Calculated properties

SiO2(101) (α-cristobalite, 4.9 single silanols/nm²), band of the antisymmetric Hf-Cl stretch of Cl bonded to Hf (mixed with the skeletal bend at Si bonded to four O; 2 modes per cell) at the reacting site after the step Si-O-H* + HfCl4 → Si-O-HfCl3* + HCl (earlier: SiCl4 binds at O-H and loses Cl as HCl, then H2O replaces the grafted group's Cl with OH, releasing HCl (three times)), 1.6 nm² cell by r²SCAN+rVV10 (remark: such values missed their lab check in r2SCAN+rVV10; the product may have lower forms; less sure, as it couples to atoms that were held) => harmonic wavenumber (intensity-weighted mean) 341 cm-1, harmonic wavenumber with D in place of H 325 cm-1
amorphous InGaZnO4 with 6.9 OH per nm², band of the bend of OH bonded to Ga (mixed with the rock of CH3 bonded to Si; one mode per cell) at the reacting site after the step O-H* + SiMe3(NMe2) → O-SiMe3* + HNMe2, 1.2 nm² cell by DFT-PBEsol (remark: such values missed their lab check in r2SCAN+rVV10; one small patch, and a learned potential made the glass; the product may have lower forms) => harmonic wavenumber 834 cm-1
amorphous Si3N4 surface terminated with 4.3 NH2 and 4.3 NH groups per nm², band of the antisymmetric N-H stretch of NH2 bonded to Si (the lower in wavenumber of 2 such; one mode per cell) at the reacting site after the step N-H* + SiMe3(NMe2) → N-SiMe3* + HNMe2, 1.2 nm² cell by rev-vdW-DF2 (remark: such values missed their lab check in r2SCAN+rVV10; one small patch, and a learned potential made the glass; the product may have lower forms) => harmonic wavenumber 3443 cm-1